Simulation summary

Compound & Case & Theory & Remark & Result \\
\hline
ZrO2(001) (monoclinic phase), hydroxylated with 7.5 bridging OH/nm² & etch step *Zr + *OH + HF(g) + HF(g) → *Zr-F + HF(g) + H2O(g) (HF turning OH into H2O, with a second HF as the proton's relay), 1.07 nm² cell & HSE06-D3(BJ)//r2SCAN+rVV10 & - & computed band gap of the thin slab before the reaction step, including surface states 5.52 eV; energy of the highest occupied state of the initial slab, referenced to vacuum -7.86 eV; vacuum-aligned LUMO level of the starting slab -2.35 eV; computed post-step slab gap (thin slab, incl. surface states, free of gaseous products) 5.44 eV; highest occupied energy level of the slab relative to vacuum after the reaction step and removal of any gaseous product -8.08 eV; E_LUMO − E_vac of the slab (after the step, any gaseous product desorbed) -2.65 eV \\
α-cristobalite SiO2(101) with 4.9 single silanols per nm² & reaction O-SiCl3* + H2O + pyridine → O-SiCl2(OH)* + pyridine·HCl (co-reactant's ligand exchange; following O-H* + SiCl4 → O-SiCl3* + HCl; the grafted Si is bonded to one O of the surface), 1.63 nm² cell & HSE06-D3(BJ)//r2SCAN+rVV10 & the saddle covers only a later part of the step & computed HOMO–LUMO gap of the thin slab at the TS (including surface states) 4.52 eV \\
Si(110), with one H on each top Si atom & etch step F2(g) → F (on a further H) + F (on a further Si), with the surface's Si-H parted, which frees HF (the first reaction of F2 near the Si-H end group's bond of (*Si)(*SiH)2SiH), 1.25 nm² cell & HSE06-D3(BJ)//r2SCAN+rVV10 & its k-points omit Γ, so the gap may be too wide & computed band gap of the thin slab before the reaction step, including surface states 2.51 eV; energy of the highest occupied state of the initial slab, referenced to vacuum -5.54 eV; vacuum-aligned LUMO level of the starting slab -3.03 eV; computed electronic band gap of the product-adsorbed thin slab, with surface states included 2.51 eV \\
hydroxylated Al2O3(0001) of the α phase, with 15.3 bridging OH groups per nm² & reaction O-H* + AlMe2Cl → O-AlMe2* + HCl (first ligand exchange), 1.37 nm² cell & HSE06-D3(BJ)//r2SCAN+rVV10 & the saddle may be that of another motion & computed HOMO–LUMO gap of the thin slab at the TS (including surface states) 5.06 eV \\
β-Si3N4(0001) surface with 6.0 NH2/nm² and 6.0 NH/nm² & reaction N-H* + AlBr3 → N-AlBr2* + HBr (first ligand exchange), 1.50 nm² cell & HSE06-D3(BJ)//r2SCAN+rVV10 & - & computed thin-slab band gap including surface states before the reaction 4.14 eV; energy of the slab's highest occupied state with respect to vacuum prior to reaction -4.86 eV; E_LUMO − E_vac of the slab before reaction -0.72 eV; computed E_LUMO − E_HOMO of the thin slab after the step (surface states counted, any volatile product removed) 4.77 eV; highest occupied level of the slab relative to the vacuum level after the reaction and removal of any gaseous product -6.19 eV; E_LUMO of the reacted slab vs. vacuum (any gas-phase product removed) -1.42 eV \\
bare (110)-oriented GaAs substrate & etch step SOCl2(g) → Cl (on 1 Ga) + SOCl (on 1 As) (SOCl2 breaking its S-Cl bond), 1.35 nm² cell & HSE06-D3(BJ)//r2SCAN+rVV10 & its k-points omit Γ, so the gap may be too wide & computed band gap of the thin slab before the reaction step, including surface states 2.03 eV; energy of the highest occupied state of the initial slab, referenced to vacuum -5.70 eV; vacuum-aligned LUMO level of the starting slab -3.67 eV; computed HOMO–LUMO gap of the thin slab at the transition state, including surface states 2.03 eV; computed electronic band gap of the product-adsorbed thin slab, with surface states included 2.00 eV \\
a-InGaZnO4 surface with an areal OH density of 6.9 × 10¹⁴ cm⁻² & reaction O-H* + Sn(OMe)4 → O-Sn(OMe)3* + MeOH (first ligand exchange), 1.16 nm² cell & r2SCAN+rVV10 & one patch of a glass that a learned potential made & computed thin-slab band gap including surface states before the reaction 1.87 eV; computed HOMO–LUMO gap of the thin slab at the TS (including surface states) 1.77 eV; computed E_LUMO − E_HOMO of the thin slab after the step (surface states counted, any volatile product removed) 1.83 eV \\
otherwise adsorbate-free GaP(110) & reaction C2H5* + H* → C2H6(g) (recombinative desorption) at two bonded surface atoms (Ga-C2H5 and P-H), 1.25 nm² cell & HSE06-D3(BJ)//r2SCAN+rVV10 & its k-points omit Γ, so the gap may be too wide & computed thin-slab band gap including surface states before the reaction 2.37 eV; energy of the slab's highest occupied state with respect to vacuum prior to reaction -5.84 eV; E_LUMO − E_vac of the slab before reaction -3.47 eV; computed HOMO–LUMO gap of the thin slab at the TS (including surface states) 2.38 eV; computed E_LUMO − E_HOMO of the thin slab after the step (surface states counted, any volatile product removed) 2.34 eV; highest occupied level of the slab relative to the vacuum level after the reaction and removal of any gaseous product -6.03 eV \\
Si0.5Ge0.5(100)-2×1 with one Cl saturating the dangling bond of each dimer atom & etch step (*Ge)GeCl3 + H(g) → *Ge• + GeHCl3(g) (H• breaking the last Ge-Ge back bond; once the site has reacted with 2 Cl2), at a site with one Ge that starts bonded to Cl at 2.17, Cl at 2.17, Cl at 2.19 and Ge at 2.57 Å, whose 2.57 Å bond breaks, 1.22 nm² cell & r2SCAN+rVV10 & includes the strain of a crowded layer; its k-points omit Γ, so the gap may be too wide; may include the relief of strain in an etched pit; one random arrangement of the alloy & computed post-step slab gap (thin slab, incl. surface states, free of gaseous products) 0.80 eV \\
H-terminated 4H-SiC(0001) (one H per surface Si atom) & etch step (*C)Si(OH)3 + H2O(g) + H2O(g) → *CH + H2O(g) + Si(OH)4(g) (H2O breaking the last Si-C back bond, with a second H2O as the proton's relay; once the site has reacted with 2 H2O), 0.98 nm² cell & HSE06-D3(BJ)//r2SCAN+rVV10 & on the hexagonally stacked one of this polytype's two terraces & computed band gap of the thin slab before the reaction step, including surface states 3.42 eV; energy of the highest occupied state of the initial slab, referenced to vacuum -6.05 eV; vacuum-aligned LUMO level of the starting slab -2.63 eV \\
4H-SiC(11-20):H surface & neutral As atom on Si's site, 1.07 nm² cell & HSE06-D3(BJ)//r2SCAN+rVV10 & its electronic state is in doubt; its k-points omit Γ, so the gap may be too wide & computed gap of the thin slab with its surface states (with As in the fourth atomic layer) 0.25 eV; highest occupied level of the slab (with As in the fourth atomic layer, relative to vacuum) -2.11 eV; lowest unoccupied level of the slab (with As in the fourth atomic layer, relative to vacuum) -1.86 eV; computed gap of the thin slab with its surface states (with As in the fifth atomic layer) 0.24 eV; highest occupied level of the slab (with As in the fifth atomic layer, relative to vacuum) -2.15 eV; lowest unoccupied level of the slab (with As in the fifth atomic layer, relative to vacuum) -1.90 eV \\
Ge(111) surface with each topmost Ge atom bonded to one H atom & etch step (*Ge)GeF3 → *GeF + GeF2(g) (GeF2 leaving; once the site has reacted with 2 HF), 1.25 nm² cell & HSE06-D3(BJ)//r2SCAN+rVV10 & its k-points omit Γ, so the gap may be too wide; may include the relief of strain in an etched pit & computed post-step slab gap (thin slab, incl. surface states, free of gaseous products) 1.93 eV; highest occupied energy level of the slab relative to vacuum after the reaction step and removal of any gaseous product -5.06 eV; E_LUMO − E_vac of the slab (after the step, any gaseous product desorbed) -3.13 eV \\
NH2/H-terminated AlN(10-10) (one NH2 per surface Al, one H per surface N) & reaction N-AlH2(NEtMe2)* + NH3 → N-AlH(NH2)(NEtMe2)* + H2 (co-reactant's ligand exchange; following N-H* + AlH3(NEtMe2) → N-AlH2(NEtMe2)* + H2; the grafted Al is bonded to one N and two NH2 of the surface), 0.93 nm² cell & HSE06-D3(BJ)//r2SCAN+rVV10 & a ligand had already left the adsorbed group, unlike in the equation; the reference surface relaxed to a lower form; the starting fragment isn't quite the equation's & computed thin-slab band gap including surface states before the reaction 4.85 eV; energy of the slab's highest occupied state with respect to vacuum prior to reaction -5.92 eV; E_LUMO − E_vac of the slab before reaction -1.07 eV; computed E_LUMO − E_HOMO of the thin slab after the step (surface states counted, any volatile product removed) 4.83 eV; highest occupied level of the slab relative to the vacuum level after the reaction and removal of any gaseous product -5.68 eV; E_LUMO of the reacted slab vs. vacuum (any gas-phase product removed) -0.85 eV \\
bixbyite In2O3(111) with a fluorinated surface holding 10.1 F per nm² & etch step *InF3 + HF(g) → *InF3-F + H (on 1 O) (HF splitting its H-F bond), at a site with one In that starts bonded to O at 2.09, O at 2.17, O at 2.29, F at 2.11, F at 2.16 and F at 2.24 Å, 1.78 nm² cell & r2SCAN+rVV10 & one edge is a state of the slab's back; the surface has many forms, and lower ones may exist & computed band gap of the thin slab before the reaction step, including surface states 1.51 eV; computed HOMO–LUMO gap of the thin slab at the transition state, including surface states 1.53 eV \\
bare bixbyite Y2O3(111) & etch step *OH + *OH → *O + H2O(g) (H2O forming from OH and a neighbouring OH; once the site has reacted with 2 HCl), 1.94 nm² cell & HSE06-D3(BJ)//r2SCAN+rVV10 & - & computed post-step slab gap (thin slab, incl. surface states, free of gaseous products) 4.28 eV; highest occupied energy level of the slab relative to vacuum after the reaction step and removal of any gaseous product -6.79 eV; E_LUMO − E_vac of the slab (after the step, any gaseous product desorbed) -2.51 eV \\
fluorinated TiO2 anatase (101), 5.2 terminal and 5.2 bridging F atoms per nm² & etch step *TiF + *O + HF(g) + H2O(g) → *TiF-F + *O-H + H2O(g), where F is shared with Ti (HF splitting its H-F bond over TiF and O, with H2O as the proton's relay), at a site with one Ti that starts bonded to O at 1.86, O at 1.93, O at 1.93, O at 1.96, O at 2.00 and F at 1.98 Å, 1.16 nm² cell & HSE06-D3(BJ)//r2SCAN+rVV10 & - & computed band gap of the thin slab before the reaction step, including surface states 4.07 eV; energy of the highest occupied state of the initial slab, referenced to vacuum -10.55 eV; vacuum-aligned LUMO level of the starting slab -6.48 eV; computed post-step slab gap (thin slab, incl. surface states, free of gaseous products) 4.09 eV; highest occupied energy level of the slab relative to vacuum after the reaction step and removal of any gaseous product -10.44 eV; E_LUMO − E_vac of the slab (after the step, any gaseous product desorbed) -6.35 eV \\